Simulation summary

Calculations on ordered Cs₀.₅Na₂.₅Bi (P3m1) with GGA-PBEsol yield a lattice parameter a of 5.450 Å, a cell parameter along the c axis of 11.30 Å, a D_calc of 3.805 g/cm³, a nearest-neighbor distance averaged over all atoms of 3.249 Å and an average distance between Na and its 6 nearest neighbours of 3.357 Å.
Calculations on Mg substituting for In (12-fold site) in NiIn4 (R-3m) (1 in 28) with r²SCAN (remark: doubtful: the cells may differ in a second way, such as a distortion that only some of them made, so their differences needn't come from the stated change) yield a lattice parameter a of 7.004 Å, a cell parameter along the c axis of 8.521 Å, an average bond length at the dopant site (12 nearest neighbors) of 3.403 Å and a change in average atomic volume of -1.006 %.
Calculations on tantalum vanadium silicide (TaVSi) (Pnma) with r²SCAN yield a lattice parameter a of 6.524 Å, a cell parameter along the b axis of 3.382 Å, a cell parameter along the c axis of 7.871 Å, a D_calc of 9.942 g/cm³, a nearest-neighbor distance averaged over all atoms of 2.483 Å and a minimum interatomic distance of 2.427 Å.
Calculations on a substitutional Mo impurity at the Ti site in Ti-Ir-Rh-In compound TiIrRhIn (I4̄m2) (sublattice concentration 1/8) with r²SCAN yield a lattice parameter a of 4.198 Å, a cell parameter along the c axis of 7.085 Å, an average bond length at the dopant site (12 nearest neighbors) of 2.817 Å and a change in average atomic volume of 0.163 %.
With r²SCAN, we obtain for silver fluoride (AgF₃) (Im3̄) a lattice parameter a of 8.098 Å.
With r²SCAN, we obtain for Pb substituting for Sb in Mn2Pd4SnSb (R-3m) (1 in 4) a lattice parameter a of 4.540 Å, a cell parameter along the c axis of 22.26 Å, an average bond length at the dopant site (8 nearest neighbors) of 2.851 Å and a change in average atomic volume of 0.435 %.
Calculations on ordered KTa₀.₅Nb₀.₅O₃ (I4mm) with r²SCAN yield a lattice parameter a of 5.639 Å and a cell parameter along the c axis of 8.083 Å.
Calculations on a substitutional Zn impurity at the Pd site (next to 2 Co and 10 Pd) in Co-Pd compound CoPd₇ (Fm3̄m) (sublattice concentration 1/28) with r²SCAN yield a lattice parameter a of 7.757 Å, an average bond length at the dopant site (12 nearest neighbors) of 2.721 Å and a change in average atomic volume of -0.398 %.
Calculations on the Sc-Ir-Au compound Sc₄Ir₂Au (R3̄m) with r²SCAN yield a lattice parameter a of 4.586 Å and a cell parameter along the c axis of 22.17 Å.
Calculations on molybdenum vanadium tin sulfide (MoVSn₂S₈) (P3m1) with rVV10 yield a lattice parameter a of 3.448 Å and a cell parameter along the c axis of 24.20 Å.
Calculations on a thin (001)-oriented layer of Ca-Pt-Au compound Ca₄PtAu (around 11 Å in thickness, indices relative to the ordered structure's axes) with GGA-PBEsol yield a lattice parameter a of 8.125 Å, a cell parameter along the b axis of 8.125 Å, a nearest-neighbor distance averaged over all atoms of 2.868 Å and a geometric thickness (center to center of the outermost atoms) of 9.273 Å.
With r²SCAN, we obtain for a substitutional Al impurity at the Ga site in Y-Pd-Ga compound YPd₅Ga (P4/mmm) (sublattice concentration 1/4) a lattice parameter a of 4.084 Å, a cell parameter along the c axis of 7.061 Å, an average bond length at the dopant site (8 nearest neighbors) of 2.506 Å and a change in average atomic volume of -0.105 %.
With r²SCAN, we obtain for a substitutional Ru impurity at the Re site in potassium rhenium bromide (KReBr₆) (R3̄) (sublattice concentration 1/4) a lattice parameter a of 6.965 Å, a cell parameter along the c axis of 18.83 Å, an average bond length at the dopant site (6 nearest neighbors) of 2.473 Å and a change in average atomic volume of -1.313 %.
With r²SCAN, we obtain for a substitutional Pt impurity at the Pd site in strontium palladium silicide (SrPdSi) (P2₁3) (sublattice concentration 1/16) a lattice parameter a of 6.526 Å, an average bond length at the dopant site (3 nearest neighbors) of 2.341 Å and a change in average atomic volume of -0.068 %.
With r²SCAN, we obtain for a substitutional Pt impurity at the Ir site in Mg-Y-Ir compound MgYIr₄ (F4̄3m) (x_Pt = 25%) a lattice parameter a of 7.457 Å, an average bond length at the dopant site (6 nearest neighbors) of 2.641 Å and a change in average atomic volume of 0.895 %.
With r²SCAN, we obtain for a substitutional Cd impurity at the Mg site in Mg-Ti-Ga compound MgTiGa₂ (P4/mmm) (sublattice concentration 1/8) a lattice parameter a of 4.086 Å, a cell parameter along the c axis of 3.894 Å, an average bond length at the dopant site (12 nearest neighbors) of 2.860 Å and a change in average atomic volume of 0.463 %.
With r²SCAN, we obtain for Pt substituting for Pd (next to 3 La and 6 Zn) in La3Pd4Zn4 (C2/m) (1 in 12) a lattice parameter a of 8.542 Å, a cell parameter along the b axis of 14.42 Å, a cell parameter along the c axis of 4.197 Å, an average bond length at the dopant site (9 nearest neighbors) of 2.803 Å and a change in average atomic volume of 0.009 %.
With GGA-PBEsol, we obtain for barium arsenide (Ba₄As) (I4/m) a lattice parameter a of 10.72 Å and a cell parameter along the c axis of 4.135 Å.
With r²SCAN, we obtain for a substitutional Cl impurity at the Br site (15-fold site) in Sr₇H₁₂Br₂ (P6̄) (sublattice concentration 1/6) a lattice parameter a of 10.03 Å, a cell parameter along the c axis of 3.995 Å, an average bond length at the dopant site (15 nearest neighbors) of 3.249 Å and a change in average atomic volume of -0.519 %.
With r²SCAN, we obtain for a substitutional Al impurity at the Cu site in Ni₂CuTeO₆ (R3) (sublattice concentration 1/4) (remark: doubtful) a lattice parameter a of 5.104 Å, a cell parameter along the c axis of 13.79 Å, an average bond length at the dopant site (3 nearest neighbors) of 1.892 Å and a change in average atomic volume of -0.632 %.
With r²SCAN, we obtain for the V-Cr-Ru compound V₆CrRu₅ (Immm) a lattice parameter a of 4.190 Å, a cell parameter along the b axis of 5.955 Å, a cell parameter along the c axis of 12.61 Å, a D_calc of 9.112 g/cm³, a nearest-neighbor distance averaged over all atoms of 2.529 Å and an average distance between Ru and its 8 nearest neighbours of 2.586 Å.
Calculations on a substitutional Ga impurity at the Si site (4-fold site) in strontium magnesium gold silicide (Sr₂MgAu₄Si₃) (P4̄m2) (sublattice concentration 1/12) with r²SCAN yield a lattice parameter a of 4.415 Å, a cell parameter along the c axis of 10.61 Å, an average bond length at the dopant site (4 nearest neighbors) of 2.728 Å and a change in average atomic volume of 0.515 %.
Calculations on a substitutional Te impurity at the Se site (site 6 of 6) in ordered Ga₀.₇₅Al₀.₂₅Se₀.₇₅S₀.₂₅ (P3m1) (sublattice concentration 1/18) with r²SCAN+D3(BJ) yield a lattice parameter a of 3.721 Å, a cell parameter along the c axis of 32.15 Å, an average bond length at the dopant site (3 nearest neighbors) of 2.608 Å and a change in average atomic volume of 1.101 %.
Calculations on Cu substituting for Pd (site 2 of 2) in MgPd3Au12 (P4/mmm) (1 in 6) with r²SCAN yield a lattice parameter a of 4.072 Å, a cell parameter along the c axis of 16.26 Å, an average bond length at the dopant site (12 nearest neighbors) of 2.855 Å and a change in average atomic volume of -0.463 %.